Ho$_2$Pt(010) surface (Pnma); r²SCAN; electron work function 3.20 eV
BaMgPt(001) surface (P4/nmm); r²SCAN; electron work function 2.22 eV
TiNbCuZnGa$_4$(111) surface (P4/mmm); r²SCAN; electron work function 4.12 eV
CaZr$_2$N$_3$(110) surface (I4/mmm); PBEsol; electron work function 2.48 eV
Zr30In5CBi18 (P-31m), (10-12) surface; r²SCAN; electron work function 3.88 eV
BaLa$_2$GeSe$_2$(001) surface (Pmma); r2SCAN+rVV10; electron work function 2.17 eV
NiAs-type MoN(20$\bar{2}$1) surface; r²SCAN; electron work function 4.19 eV [measured: MoN (phase not stated): work function = 5.33 eV (capacitor top electrode material)]
Mn$_2$FeRh$_4$Sb(112) surface (P4/mmm); r²SCAN; electron work function 4.59 eV